Computed values

compound & system & method & remark & result \\
\hline
α-cristobalite SiO2(101) with 4.9 single silanols per nm² & band of the C-C stretch of CH3 bonded to C (mixed with the antisymmetric N-C stretch of CH2 bonded to C and N; rock of CH3 bonded to C; one mode per cell) at the reacting site after the step O-SiMe3* + SiH2(NEt2)2 → O-SiH2(NEt2)* + SiMe3(NEt2) (earlier: SiMe3(NMe2) binds at O-H and loses NMe2 as HNMe2), 1.6 nm² cell & rev-vdW-DF2 & such values missed their lab check in r2SCAN+rVV10; the product may have lower forms & harmonic frequency ω 1047 cm^-1 \\
ferroelectric orthorhombic HfO$_{2}$ & C–H defect pair ($\mathrm{C_{O}}$–$\mathrm{H_{i}}$), charge +3, at a 3-fold site of O, C1 symmetry, local vibrational mode: the 2nd highest of 5, a bend or wag of H across its bond to C & r2SCAN & - & harmonic frequency ω 1366 cm^-1; harmonic vibrational frequency of the deuterated defect (H → D) 1004 cm^-1; harmonic frequency with ¹³C substituted for ¹²C at the defect C atom 1364 cm^-1 \\
(0001) face of beta-Si$_{3}$N$_{4}$ carrying 6.0 OH sites and 6.0 NH sites per nm² & band of the bend of NH bonded to two Si (mixed with the antisymmetric Si-N stretch of NH bonded to two Si; 2 modes per cell) at the reacting site after the step O-H* + HfCl4 → O-HfCl3* + HCl, 1.5 nm² cell & rev-vdW-DF2 & such values missed their lab check in r2SCAN+rVV10; the product may have lower forms & intensity-weighted band center in the harmonic approximation 1162 cm^-1 \\
a-InGaZnO$_{4}$ (6.9 OH/nm²) & band of the Ti-O stretch of OH bonded to Ga and Ti (mixed with the Ga-O stretch of O bonded to Ga and Ti; one mode per cell) at the reacting site after the step O-H* + TiCl4 → O-TiCl3* + HCl, 1.2 nm² cell & r²SCAN+rVV10 & such values missed their lab check in r2SCAN+rVV10; one small patch, and a learned potential made the glass; the product may have lower forms & harmonic frequency ω 506 cm^-1 \\